First-principles data

crystal, symmetry, case, theory, remark, result
monoclinic HfO2, P2_1/c, "Os_Hf, charge 0, spin 1, about C1 symmetry, nucleus: Os with 6 O at 1.94 to 2.17 Å, part of the defect and with the most spin", PBEsol on HSE06 geometries, "transition-metal guests' couplings missed their lab check; the orbital term is left out, and may be large; the isotropic part lacks core polarization", axial ¹⁸⁹Os hyperfine coupling b (A∥ = a + 2b) -43.3 MHz
alpha-Al2O3, R-3c, "Ta on Al's site, net spin 2 μB at charge 0 and 3 μB at charge -1", HSE06 hybrid DFT, -, transition level above valence band (0/-1) 6.75 eV; transition level below conduction band (0/-1) 1.37 eV
"NH3-assisted aqueous reaction Si(OSiH3)2(NH2)-NHSiH3 + H2O (Si–N cleavage, Si oxynitride cluster model)", -, "associative pathway, 3 additional explicit waters, etchant concentration 1 mol/L", r2SCAN-D4/SMD//B3LYP-D4, this method missed its lab check, "Gibbs energy of the reactant complex relative to the separated reactants (25 °C) 22.8 kJ/mol; Gibbs energy of the first transition state relative to the separated reactants (Si-O forms and H transfer, 25 °C) 36.2 kJ/mol; Gibbs energy of the first intermediate relative to the separated reactants (adduct, 25 °C) 33.0 kJ/mol; Gibbs energy of the second transition state relative to the separated reactants (H transfer, 25 °C) 33.1 kJ/mol; Gibbs energy of the second intermediate relative to the separated reactants (adduct, 25 °C) -6.9 kJ/mol; Gibbs energy of the third intermediate relative to the separated reactants (adduct, 25 °C) 4.9 kJ/mol"
"indium zinc oxide (amorphous, 1 In per 5 Zn)", -, "Zn atom (bonded to 4 O; 3.64 Å from the defect) at an O vacancy (charge +2; the missing O was bonded to 3 In and 1 Zn; nearest metals In at 2.3 Å, In at 2.4 Å, In at 2.7 Å, Zn at 2.8 Å and Zn at 3.2 Å)", HSE06 on r2SCAN geometries, "such values missed their lab check; a learned potential made the glass; the sign means little, as η is near 1", quadrupole coupling C_Q of ⁶⁷Zn -12.1 MHz
amorphous indium gallium zinc oxide with an atomic ratio of In:Ga:Zn = 3:2:1, -, "O atom (neighbours Ga at 1.79 Å (which has 4 O), Zn at 1.99 Å (5 O), In at 2.17 Å (6 O); 3.92 Å from the defect) at an O vacancy (charge 0; the missing O was bonded to 2 In, 1 Ga and 1 Zn; nearest metals In at 1.7 Å, Ga at 1.8 Å, Zn at 2.2 Å, In at 2.4 Å and In at 3.4 Å)", LAK on r2SCAN geometries, "such values missed their lab check; a learned potential made the glass; the sign means little, as η is near 1", quadrupole coupling C_Q of ¹⁷O 3.94 MHz; field-gradient asymmetry η 0.97
the reaction Rh(CH2CHCH2)(CO)2* → Rh(CO)2* + CH2CHCH2* on Rh(111) precovered with 9.9 H per nm², -, 1.01 nm² cell, rev-vdW-DF2, "the barrier may be too high, as the path starts above the reactants' lowest state", Rh-C distance in the transition state (breaking bond) 3.10 Å; magnitude of the transition state's imaginary frequency (rigid slab) 54 cm-1; net Bader charge on the adsorbate in the transition state -0.23 e; zero-point correction to the forward barrier -0.05 eV
clean Pt(111) surface, -, "surface Pt atom (bonded to H and 9 Pt, and to Si of the adsorbate; 0.2 Å above the adsorbate-free surface's top heavy atom; one of 6 alike) beside reacted trisilylamine (split into H3NSi3 (on Pt) and 6 × H (on Pt)), adsorption density 0.94 nm⁻²", r2SCAN+rVV10, other products may be lower, bond length Pt-H 1.76 Å; shortest bond length Pt-Pt 2.75 Å; longest bond length Pt-Pt 2.97 Å; bond length Pt-Si (to the adsorbate) 2.30 Å
"gallium zinc oxide (amorphous, 2 Ga per 1 Zn)", -, "O atom (bonded to 1 Ga and 3 Zn; 3.76 Å from the defect) at interstitial H (charge +1; as a hydroxyl; nearest metals Ga at 2.3 Å, Zn at 2.6 Å, Zn at 2.6 Å, Ga at 3.1 Å and Zn at 3.1 Å)", r2SCAN meta-GGA, such values missed their lab check; a learned potential made the glass, quadrupole coupling C_Q of ¹⁷O 3.89 MHz; field-gradient asymmetry η 0.26
single V adatom on clean NiSi(010) (Pnma setting with b as the shortest axis), -, -, transition-state theory on rev-vdW-DF2 with r2SCAN+rVV10's prefactor, "the same calculation in r2SCAN+rVV10 missed its lab check on barriers; the adatom is metastable, as it's lower once it enters or rearranges the surface; probably depends on the cell's size; functionals disagree on its spin; the thin slab distorts; the surface is metastable, as it has a lower form", rate per path of hopping in the second easiest direction (25 °C) 5.3e-21 s⁻¹; rate per path of hopping in the second easiest direction (100 °C) 2.5e-14 s⁻¹; rate per path of hopping in the second easiest direction (250 °C) 1e-06 s⁻¹; rate per path of hopping in the second easiest direction (400 °C) 0.017 s⁻¹
amorphous InGaZnO4 cooled from the melt at 3 K/ps, -, "Zn atom (bonded to 5 O; 3.57 Å from the defect) at interstitial H (charge +1; as a hydroxyl; nearest metals Ga at 2.4 Å, Zn at 2.5 Å, In at 2.9 Å, Zn at 3.0 Å and Ga at 3.3 Å)", r2SCAN meta-GGA, "not checked against measurements; a learned potential made the glass; without the cell's charged background, about 0.2 eV higher per unit of positive charge; with the core hole its sign may differ", initial-state Zn 1s binding-energy shift (relative to its element's mean in the defect-free film) -0.11 eV; initial-state Zn 1s binding-energy shift (relative to the same atom without the defect) 0.01 eV
InAl7N8, Cm, "Mn_i, ordered alloy", HSE06 hybrid DFT, -, "distance from the Mn atom to its nearest neighbour, N (charge +3) 1.88 Å; distance from the Mn atom to its nearest neighbour, N (charge +2) 1.95 Å; distance from the Mn atom to its nearest neighbour, N (charge 0) 1.89 Å"
the reaction Ir(cod)(Cp)* → Ir(cyclo[CCHCHCHCH])(cod)* + H* on Ir(211) precovered with 7.7 NH per nm², -, "1.82 nm² cell, cod: 1,5-cyclooctadiene", RPBE//rev-vdW-DF2, any barrier to entering the layer is left out; the top lies below the separated reactants or products, energy of the transition state relative to the gas-phase reactant 1.77 eV